With PET-OMat-S (machine-learned potential), we obtain for PdMn2B [Cmcm] (remark: not the ground state) a formation energy from the elements of -0.2 eV atom⁻¹.